First-principles data

We ran MACE-MPA-0 (machine-learned potential) on orthorhombic Al$_{6}$Cu$_{5}$Pt (Cmmm) (remark: doubtful: it relaxed to a cell whose proportions differ from the given one's by over 8%; without LO-TO splitting) and found that its highest Γ-point phonon frequency is 337 cm^-1.

We ran TM on monoclinic Hg$_{2}$Pb$_{3}$S$_{2}$Te$_{3}$ (Cm) and found that its computed band-gap energy is 0.00 eV.